Computed values

r2SCAN+rVV10 gives a zero-bias (short-circuit) capacitor with W(110) contacts on both faces of a P42/nmc Hf₀.₅Zr₀.₅O₂(100) layer (8 cation planes thick, ordered alloy, clamped to the polar phase's lattice, pseudocubic indices, fourfold axis in the plane along the polar phase's long axis, bcc W strained to fit the film, abrupt single-domain model, at the wider of its two interfaces) (remark: not checked against measurements) a number of contacts from film O to electrode W, normalized by interface area of 16.4 per nm², a minimum distance between O in the film and W in the electrode of 2.08 Å, a mean separation of film O and electrode W atoms in contact across the interface of 2.16 Å, a number of contacts from film Zr to electrode W, normalized by interface area of 15.1 per nm², a minimum distance between Zr in the film and W in the electrode of 2.85 Å and a mean separation of film Zr and electrode W atoms in contact across the interface of 3.33 Å.